ZnIn₂GeN₄ (I-42m) by HSE06 → calculated smallest direct gap 1.54 eV, calculated Eg^SOC 1.53 eV
Mg₂Si(111)/La₃TaO₇(110) junction by r2SCAN+rVV10 → interface separation energy 1.42 J m-2, minimum interfacial distance 1.95 angstrom, interfacial dipole 2.15 eV
P43212 ZnP2(001) on Pnma Sb2S3(100) by r2SCAN+rVV10 → interface separation energy 0.303 J m-2, minimum interfacial distance 2.11 angstrom, interfacial dipole -0.00737 eV
V₆Si₅(110)/Ca₂Ge(100) contact, fit 2 by r2SCAN+rVV10 with HSE06 band edges (remark: this method failed a lab check: a barrier's change between two metals on one substrate) → Schottky barrier height for electrons 0.387 eV, Schottky barrier height for holes 0.307 eV
Ti₃B₄(001)/Dy(0001) junction by r2SCAN+rVV10 → interface separation energy 2.40 J m-2, minimum interfacial distance 3.10 angstrom, work function of the film minus that of the substrate 0.648 eV
WN(0001)/V₂AlC(0001) junction, fit 2 by r2SCAN+rVV10 → interface separation energy 6.64 J m-2, minimum interfacial distance 2.44 angstrom, work function of the film minus that of the substrate 0.333 eV
TiGe₂(010)/BaMg₂P₂(0001) junction by r2SCAN+rVV10 (remark: this method failed a lab check: work of separation) → interface separation energy 0.927 J m-2
CaSO₄(001)/ZnO(10-10) junction by r2SCAN+rVV10 → interface separation energy 0.616 J m-2, minimum interfacial distance 2.04 angstrom, interfacial dipole -0.287 eV
In(101)/SrCuAs(0001) junction by r2SCAN+rVV10 (remark: this method failed a lab check: work of separation) → interface separation energy 1.17 J m-2
Pd₃Te₂(010)/cubic La₂O₃(110) junction by r2SCAN+rVV10 → minimum interfacial distance 2.14 angstrom, interfacial dipole 2.10 eV
P-3m1 PtSe2(0001) on Pmn21 Cu2MgSiS4(010) by r2SCAN+rVV10 (remark: this method failed a lab check: work of separation) → interface separation energy 0.399 J m-2
NdS(100)/Sr₂TiO₄(001) contact, fit 2 by r2SCAN+rVV10 with HSE06 band edges (remark: this method failed a lab check: a barrier's change between two metals on one substrate; 4f levels left out) → Schottky barrier height for electrons 0.0908 eV, Schottky barrier height for holes 3.44 eV
MgS(100)/SrBi₂O₄(100) junction by r2SCAN+rVV10 → interface separation energy 0.340 J m-2, minimum interfacial distance 2.10 angstrom, interfacial dipole 1.47 eV
CaS(100)/AlGaAs₂(001) [zincblende (100)] junction by r2SCAN+rVV10 → interface separation energy 0.775 J m-2, minimum interfacial distance 2.50 angstrom, interfacial dipole -1.48 eV
AlSiP (R3m) by evGW0 from r2SCAN → lowest direct quasiparticle bandgap at the evGW₀ level 2.89 eV
Fm-3m ScS(100) on F-43m GaAs(100) by r2SCAN+rVV10 → minimum interfacial distance 2.72 angstrom, interfacial dipole -1.27 eV